Simulation summary

Crystal, Space group, Case, Functional, Remark, Result
decomposition of surface-bound BH2 to surface-bound BH and hydrogen adatom on Co(0001), -, -, optB88-vdW//rev-vdW-DF2, not checked against measurements, "reaction energy relative to isolated adsorbed species, without coadsorbate interactions -0.07 eV"
splitting of chemisorbed CH3NH into adsorbed CH2NH and a hydrogen adatom on Si-terminated NiSi2(111), -, -, harmonic transition-state theory on rev-vdW-DF2, this method missed its lab check on barriers, "200 °C forward rate constant, log10(k/s⁻¹) 2.1; 300 °C forward rate constant, log10(k/s⁻¹) 3.8; 400 °C forward rate constant, log10(k/s⁻¹) 5.0; common logarithm of the rate constant of the back reaction in s⁻¹ per site, at 300 °C and unit coverages 9.6"
amorphous InGaZnO4 of low density (4.75 g/cm³), -, "O atom (bonded to 2 In and 1 Ga; 3.92 Å from the defect) at an O vacancy (charge +2; the missing O was bonded to 1 In, 1 Ga and 1 Zn; nearest metals Ga at 2.1 Å, In at 2.5 Å, Zn at 2.5 Å, In at 3.3 Å and Ga at 3.4 Å)", HSE06 on r²SCAN geometries, such values missed their lab check; a learned potential made the glass, ¹⁷O C_Q 4.79 MHz
gas-phase reaction HfI4 + B(OH)(OSiH3)2 → Hf(OB(OSiH3)2)I3 + HI, -, second reactant: a molecular model of boron's hydroxyl; surface modeled: silica, PBE0-D3(BJ)//ωB97X-D3(BJ), "not checked against measurements; another of the model's groups binds in the highest saddle, which may lie too low", activation enthalpy at 298 K relative to the separated reactants on the singlet surface 6.1 kJ mol⁻¹
10-cation-layer rutile (P42/mnm) TiO2(101) slab in vacuum, -, uncovered surfaces, PBEsol on r²SCAN+rVV10 geometries, not checked against measurements; these methods wrongly put other TiO2 phases below rutile, relative energy with respect to the bulk rutile phase (P42/mnm) 177.6 meV per cation
cubic Y2O3, Ia-3, "silicon at the yttrium position complexed with an oxygen vacancy defect, most stable configuration of each charge state", DD-r²SCAN, not checked against measurements, "(2+/3+) charge transition level above the VBM 3.97 eV; pressure dependence of the (+3/+2) level above EV, d(ET − EV)/dP -22 meV/GPa; pressure coefficient of the depth of the (+3/+2) charge transition level below the conduction band edge 51 meV/GPa"
"SiO2(101) (α-cristobalite, single SiOH: 4.9 nm⁻²)", -, "C atom (in C8H20MoN3; bonded to N and 3 C; one of 2 alike) of the adsorbed product of the step O-Mo(NtBu)2(NMe2)* + NH3 → O-Mo(NtBu)2(NH2)* + HNMe2 (earlier: Mo(NtBu)2(NMe2)2 binds at O-H and loses NMe2 as HNMe2), coverage = 0.61/nm2", HSE06 ΔSCF on r²SCAN+rVV10 geometries, "its lab check passed, but had no case like this; the product may have lower forms", "C 1s binding energy (referenced to the vacuum level of the adsorbate-free surface, calibrated to one measured line) 291.57 eV"
clean (-111)-oriented monoclinic HfO2 surface, -, "surface Hf atom (bonded to 6 O, and to O of the adsorbate; 1.3 Å below the adsorbate-free surface's top heavy atom; one of 2 alike) beside intact adsorbed HCOOH, coverage = 0.76/nm2", HSE06 ΔSCF on r²SCAN+rVV10 geometries, "its lab check passed, but had no case like this; at best metastable, as a reacted form is lower; less sure for a transition metal in a compound", Hf 4f7/2 chemical shift referenced to the substrate's own Hf 4f7/2 line 0.07 eV